DFT results

antiperovskite MgCo3C (space group No. 221); PET-OMat-S (machine-learned potential); volume per atom: 10.7 Å^3/atom
ordered RbCl0.5Br0.5 (space group No. 123), (001) plane strained biaxially by +1.5%; HSE06@PBE; calculated minimum direct band gap: 5.243 eV
TaWSSe3 (space group No. 156), (0001) plane strained biaxially by -0.75%; PBE+D3(BJ); volume per atom: 19.7 Å^3/atom
NaNbS2 (space group No. 194), (11-20) plane strained biaxially by -1.5%; PBEsol; a-axis length: 3.344 angstrom; c lattice constant: 13.97 angstrom; density ρ: 4.367 g/cc; mean nearest-neighbour distance: 2.539 angstrom; shortest Nb–neighbor distance in the first coordination shell: 2.467 angstrom; maximum first-shell Nb–neighbour separation r_max: 2.483 angstrom [experiment: unstrained NaNbS2 (P63/mmc): a = 3.336, c = 14.52 Å]
KFe2F5 (space group No. 15); PBE+U; formation energy from the elements: -2.67 eV per atom
ScInSi2O7 (space group No. 5), (010) plane strained biaxially by +1%; PBEsol; m_e*: 0.51 m0
PtReS4 (space group No. 10); PBE; electronic density of states near the Fermi level (within about 0.2 eV): 0.546 states/eV per atom
BAl3PSbAs2 (space group No. 38); PBE; m_h* (harmonic average over directions): 0.210 m0